Computed values

Formula  Space group  Method  Result
Rb2MgSnTe4  I-42m, No. 121  r2SCAN+rVV10  nearest neighbours (Sn–Te) 2.77 Å; nearest neighbours (Mg–Te) 2.84 Å; nearest neighbours (Rb–Rb) 3.66 Å
SrAu3Si  P4/nmm, No. 129  DFT (r2SCAN)  nearest neighbours (Au–Si) 2.38 Å; nearest neighbours (Sr–Au) 3.28 Å
Ni2Pd2Pt5  C2/m  DFT (r2SCAN)  nearest neighbours (Ni–Pt) 2.63 Å; nearest neighbours (Ni–Pd) 2.68 Å; nearest neighbours (Pt–Pt) 2.69 Å
LuCu3S3  R-3, No. 148  DFT (r2SCAN)  nearest neighbours (Cu–S) 2.30 Å; nearest neighbours (Lu–S) 2.69 Å
Y3ScIn  Cmcm, No. 63  DFT (r2SCAN)  nearest neighbours (Y–Sc) 3.33 Å; nearest neighbours (Y–In) 3.35 Å
Na2MnV2S6  C2/m, No. 12  DFT (r2SCAN)  nearest neighbours (V–S) 2.36 Å; nearest neighbours (Mn–S) 2.37 Å; nearest neighbours (Na–S) 2.81 Å
SrNi2GeN  Cmcm, No. 63  DFT (r2SCAN)  nearest neighbours (Ni–N) 1.81 Å; nearest neighbours (Ni–Ge) 2.45 Å; nearest neighbours (Sr–N) 2.63 Å
Ag3PdCl7  Cm, No. 8  r2SCAN+rVV10  nearest neighbours (Pd–Cl) 2.32 Å; nearest neighbours (Ag–Cl) 2.52 Å
Hg4GeS6  Cc, No. 9  r2SCAN+rVV10  nearest neighbours (Ge–S) 2.19 Å; nearest neighbours (Hg–S) 2.51 Å
La4Zn3Si  P4/mmm, No. 123  DFT (r2SCAN)  nearest neighbours (La–Si) 3.14 Å; nearest neighbours (La–Zn) 3.25 Å
Ba3HoInS6  R-3c, No. 167  r2SCAN+rVV10  nearest neighbours (In–S) 2.63 Å; nearest neighbours (Ho–S) 2.75 Å; nearest neighbours (Ba–S) 3.16 Å
NbMnGa  Imma, No. 74  DFT (r2SCAN)  nearest neighbours (Mn–Mn) 2.47 Å; nearest neighbours (Mn–Ga) 2.52 Å; nearest neighbours (Nb–Ga) 2.93 Å
V6FeRh  Cmmm, No. 65  DFT (r2SCAN)  nearest neighbours (V–Fe) 2.53 Å; nearest neighbours (V–V) 2.53 Å; nearest neighbours (V–Rh) 2.57 Å
HfPtIn  P-62m, No. 189  DFT (r2SCAN)  nearest neighbours (Pt–In) 2.69 Å; nearest neighbours (Hf–Pt) 2.91 Å
RbBiCl14  P1  r2SCAN+rVV10  nearest neighbours (Cl–Cl) 2.02 Å; nearest neighbours (Bi–Cl) 2.51 Å; nearest neighbours (Rb–Cl) 3.31 Å
NiInHfSe3  Cmcm  DFT (r2SCAN)  nearest neighbours (Ni–Se) 2.38 Å; nearest neighbours (Hf–Se) 2.69 Å; nearest neighbours (In–Se) 3.20 Å